Calculated properties

KNaBeF4 in P21/m
functional: r2SCAN
r2SCAN band gap before spin-orbit correction: 8.06 eV